Calculated properties

SevenNet-0 (machine-learned potential) run on Ti3WC4 in R-3m finished: V/N = 10 Å³/atom
SevenNet-0 (machine-learned potential) run on Li3AgGe2O6 in P21 finished: heat of formation = -1.7 eV per atom
M06 run on LiBiOSe in P4/nmm, No. 129, under biaxial strain of -1.5% in the (001) plane finished: theoretical minimum direct energy gap = 3.304 eV
r²SCAN run on Sc₂SeP in R3̄m, No. 166 finished: average DOS within approximately ±0.2 eV of the Fermi level = 0.389 states/eV per atom, mean Fermi velocity ⟨vF⟩ = 5.560 10⁵ m/s
HSE06 run on Rh2O3(II)-type Ga₂O₃, under biaxial strain of +0.5% in the (010) plane finished: theoretical energy band gap = 4.3 eV [measured: unstrained Ga2O3 (β, monoclinic): band gap 4.8 eV (approximate)]
AM05 run on Hf₅Cr in Cmmm, No. 65 finished: average DOS within approximately ±0.2 eV of the Fermi level = 1.212 states/eV per atom
r²SCAN run on GaAl4P4As in R3m finished: electron effective mass = 0.33 m_0
PBEsol run on Ti₃FeAl₄ in P4/mmm, No. 123, with the lattice vectors of Mn₃FeAl₄ finished: softest optical mode frequency at q = 0 (negative if unstable) = 149.6 cm^-1